DFT results

[B3LYP-D4/C-PCM] Si–C bond scission in Si(OSiH3)(OH)2–CH3 (low-k SiCOH cluster model) by HF together with H3O⁺ in water, associative mechanism, 3 additional explicit waters, preformed etchant complex at 1 mol/L (remark: this method missed its lab check): free-energy increase ΔG at 25 °C between the two states identified by ωB97M-V as setting the barrier = 175.3 kJ/mol
[B3LYP-D4/C-PCM] Si–C bond cleavage in the low-k organosilicate cluster model Si(OH)2F–CH3 by two HF molecules in aqueous solution, associative mechanism, 3 additional explicit waters, preformed etchant complex at 1 mol/L (remark: this method missed its lab check; B3LYP-D4 and ωB97M-V disagree, so the saddle may be misplaced): free-energy increase ΔG at 25 °C between the two states identified by ωB97M-V as setting the barrier = 174.0 kJ/mol